DFT results

crystal & space group & functional & remark & result \\
\hline
LiPt$_{5}$Cu$_{3}$(031) slab & Pmmm, no. 47 & r2SCAN & - & surface formation energy 1.52 J m⁻² \\
Eu$_{3}$GaO(110) slab & P4/mbm, no. 127 & r2SCAN & - & surface formation energy 0.69 J m⁻² \\
Ru(CO)$_{2}$(CN)$_{2}$ & R-3m, no. 166 & r2SCAN & - & total magnetic moment per atom 0.00 μB/atom \\
Tc6Ni3Pd5 & P-6 & r2SCAN & - & formation enthalpy -0.04 eV/atom \\
Sc18Co8Ga4GeSi & P4/mmm & r2SCAN & the magnetic order is undecided & maximum on-site magnetic moment 1.43 μ_B; spontaneous magnetization 0.17 T; absolute value of the spin polarization at E$_{F}$ 61 %; energy gain of the FM state over the most stable alternative spin configuration 1 meV per magnetic atom \\
Pb$_{2}$Sc$_{14}$N$_{10}$S$_{3}$ & P-6m2, no. 187 & r2SCAN & - & Wulff shape flatness 4.42; percentage of total facet area from the dominant form in the equilibrium morphology 71 %; weighted surface energy of the Wulff shape 0.61 J m⁻²; E$_{form}$ (5 nm NP) -1.839 eV/atom; degree of sphericity of the equilibrium crystal habit 0.63 \\
In$_{2}$Ga$_{3}$AlAs$_{6}$ & Pmn2$_{1}$, no. 31 & r2SCAN+rVV10 & - & elastic shear modulus 39 GPa; modulus of elasticity in tension 98 GPa \\
Li9Ir8Al19 & P-31m & r2SCAN & - & ρ 7.11 g/cc; energy relative to the most stable decomposition products 2 meV per atom; cohesive energy 4.60 eV/atom; total density of states (TDOS) at E$_{F}$ 0.28 per eV per atom \\